DFT results

With r2SCAN+rVV10, we obtain for a slab model of the tetragonal Hf0.5Zr0.5O2 (101) surface (P42/nmc, free-standing, 6 cation layers) (indexed on a 3.6 × 3.6 × 5.2 Å cell, Hf and Zr in alternate planes, 1×2 cell, bare, doped with 2 Y for Hf and 1 O vacancy per 90 Å² cell, dopants in the outermost cation layer at the face with the lower vacuum level before doping) (remark: not checked against measurements; the doped film is only metastable) an average effective coordination number of Y of 6.5, a ⟨d_bond⟩ of Y of 2.337 angstrom, a mean Y Bader charge of 2.26 e, a minimum Y–Y separation of 7.12 angstrom, a minimum Y–oxygen vacancy separation of 4.19 angstrom and an average change in host bond vectors far from the dopant sites of 0.04 angstrom.